First-principles data

subsurface S interstitial in Nb(110), 1.6 × 10¹⁴ S atoms/cm², most stable position in the 2.15–4.3 Å depth range
functional: rev-vdW-DF2
height of S above the clean surface's top atoms: -3.32 Å
distance from S to the nearest Nb: 2.26 Å
Bader charge of S: -1.43 e

S in place of one Si atom 0.5 Å below the Si/Ti-terminated C54-TiSi2(131) surface, axes a < b < c
functional: rev-vdW-DF2
remark: run without spin, though it may be magnetic
height of S above the clean surface's top atoms: -0.42 Å
displacement of S from the lattice site: 0.15 Å
distance from S to the nearest Ti: 2.48 Å
distance from S to the nearest Si: 2.61 Å
Bader charge of S: -1.03 e
largest displacement of a host atom: 0.20 Å